Simulation summary

Zr6MoAg (C2/m)
functional: r²SCAN+SOC
mean density of states in a window of roughly ±0.2 eV centred on E_F: 0.999 states/eV per atom

GaSF (Pnnm), two-dimensional crystal, number of layers: 2
functional: rVV10
ionisation energy: 8.5 eV